Simulation summary

Crystal & Case & Method & Remark & Core-level Zn 2p binding-energy shift (relative to its element's mean in the defect-free film) [eV] \\
\hline
InGaZnO₄ in a low-density amorphous state at 5.24 g/cm³ & Zn atom (neighbours O at 1.86, 1.87 and 2.04 Å; nearest metal Zn at 3.18 Å; 3.69 Å from the defect) at interstitial H (charge +1; as a hydroxyl; nearest metals Zn at 2.4 Å, Zn at 2.4 Å, In at 2.7 Å, In at 2.7 Å and In at 2.7 Å) & LAK ΔSCF on r2SCAN geometries & not checked against measurements; a learned potential made the glass; without the cell's charged background, about 0.2 eV higher per unit of positive charge & 0.31 \\